DFT results

r2SCAN+rVV10//rev-vdW-DF2 run on ALD surface step Co(CH₃C(O)CHC(CH₂)O)* → Co* + CH₃C(O)CHC(CH₂)O* on the Al/Co-terminated CoAl(110) slab (remark: the same calculation in rev-vdW-DF2 missed its lab check; the energy of spin polarization is rev-vdW-DF2's; the saddle has no imaginary mode on a rigid slab; the program warned about an electronic state; may be too high, as its change with spin is borrowed; the slab's lower magnetic state isn't used) finished: activation energy from the adsorbed reactant = 0.52 eV
r2SCAN+rVV10//rev-vdW-DF2 run on reaction MoCp(CO)2(NO)* → Mo(CO)2(NO)* + (Cp)* on Mo(321) precovered with 1.8 (Cp) per nm², 1.67 nm² of surface per periodic cell (remark: the same calculation in rev-vdW-DF2 missed its lab check on clean surfaces' barriers; an adsorbed state may be short-lived; the barrier may be far too high, as the path may not begin at the reactant's lowest pose) finished: activation energy from the adsorbed reactant = 1.61 eV
rev-vdW-DF2 run on Al(C₂H₅)₃(ads) → Al(C₂H₅)₂(ads) + C₂H₅(ads) on Al₃Sc(111) (Al/Sc termination, Al precoverage 16.4 nm⁻²), 1.16 nm² of surface per periodic cell (remark: this method missed its lab check on clean surfaces' barriers; the surface itself rearranges; an adsorbed state may be short-lived) finished: activation energy from the adsorbed reactant = 0.26 eV
r2SCAN+rVV10//rev-vdW-DF2 run on Rh–O bond scission of RhO* to Rh* + O* over Rh(111) (remark: the same calculation in rev-vdW-DF2 missed its lab check; the slab's lower magnetic state isn't used) finished: activation energy from the adsorbed reactant = 0.14 eV
optB88-vdW//rev-vdW-DF2 run on loss of one H atom from adsorbed CH₂NCCH to the Ru(101̄1) surface, leaving CHCNCH* and H* (remark: the same calculation in rev-vdW-DF2 missed its lab check) finished: activation energy from the adsorbed reactant = 0.77 eV, apparent activation energy relative to the gas-phase reactant = -3.60 eV
RPBE//rev-vdW-DF2 run on the reaction CH* → C* + H* on Ir(111) precovered with 7.8 CH per nm², 1.03 nm² cell finished: activation energy from the adsorbed reactant = 1.37 eV, reverse E_a relative to isolated adsorbed products = 0.40 eV, transition-state energy relative to that on the clean surface, both referenced to the gas phase = 0.90 eV
rev-vdW-DF2 run on elementary step C₂H₂* → CHC* + H* over the silicon-terminated (021) facet of C49-phase TiSi₂ (axis convention a < c < b) (remark: this method missed its lab check) finished: activation energy from the adsorbed reactant = 0.50 eV, apparent activation energy relative to the gas-phase reactant = -1.92 eV
r2SCAN+rVV10//rev-vdW-DF2 run on loss of one H atom from adsorbed CH₃NHCH₂ to the Cu(111) surface, leaving CH₃NHCH* and H* (remark: the same calculation in rev-vdW-DF2 missed its lab check) finished: activation energy from the adsorbed reactant = 1.06 eV
rev-vdW-DF2 run on decomposition of adsorbed AlH(CH₃)₂ to adsorbed Al(CH₃)₂ and adsorbed H on aluminum-terminated θ-CuAl₂(001) with 21.9 preadsorbed copper atoms per square nanometer, 1.46 nm² of surface per periodic cell (remark: this method missed its lab check on clean surfaces' barriers; the surface itself rearranges; the layer rearranges into a lower form than its reference; it may split as it lands; the layer has a lower arrangement that the search missed; the barrier may be too high, as the path starts above the reactants' lowest state; counts from the reactant's rearranged layer; the layer is metastable; the top lies below the separated reactants or products) finished: activation energy from the adsorbed reactant = 0.38 eV
r2SCAN+rVV10//rev-vdW-DF2 run on surface reaction CH₃NH* → CH₃N* + H* on the Si-terminated MnP-type RhSi(011) surface (axes b < a < c) (remark: the same calculation in rev-vdW-DF2 missed its lab check) finished: activation energy from the adsorbed reactant = 1.80 eV
optB88-vdW//rev-vdW-DF2 run on the reaction SiH4* → SiH3* + H* on Mo/Si-terminated tetragonal MoSi2(110) (remark: the same calculation in rev-vdW-DF2 missed its lab check) finished: activation energy from the adsorbed reactant = 0.02 eV, apparent activation energy relative to the gas-phase reactant = -1.11 eV
rev-vdW-DF2 run on decomposition of adsorbed cyclo[CH₂CHCHCHCH₂CHCHCH] to adsorbed cyclo[CH₂CHCHCHCHCHCHCH] and adsorbed H on Si-terminated PtSi(011) (cell axes b < a < c) (remark: this method missed its lab check) finished: activation energy from the adsorbed reactant = 0.84 eV
RPBE//rev-vdW-DF2 run on the reaction Al(N(CH3)2)2Br* → Al(N(CH3)2)Br* + N(CH3)2* on Al-terminated Al3Ta(110) finished: activation energy from the adsorbed reactant = 0.94 eV, apparent activation energy relative to the gas-phase reactant = -0.62 eV
RPBE//rev-vdW-DF2 run on NiSi(010) surface step HCO(ad) → CH(ad) + O(ad) (Ni/Si-terminated, cell edges b < a < c) finished: activation energy from the adsorbed reactant = 1.01 eV
RPBE//rev-vdW-DF2 run on the reaction OH* → H* + O* on Al-terminated RuAl(100) precovered with 20.5 O per nm², 1.07 nm² cell (remark: the surface itself rearranges; the layer rearranges into a higher form than its reference, and a lower one may exist; an adsorbed state may be short-lived; the layer has a lower arrangement that the search missed; the barrier may be too high, as the path starts above the reactants' lowest state; the saddle has no imaginary mode on a rigid slab; may include a further rebuilding of the surface) finished: activation energy from the adsorbed reactant = 2.76 eV
optB88-vdW//rev-vdW-DF2 run on reaction Ti(CH3CH(CH3)O)2(NH)* → Ti(CH3CH(CH3)O)(NH)* + CH3CH(CH3)O* on N/Ti-terminated TiN(100) (remark: the same calculation in rev-vdW-DF2 missed its lab check) finished: activation energy from the adsorbed reactant = 1.67 eV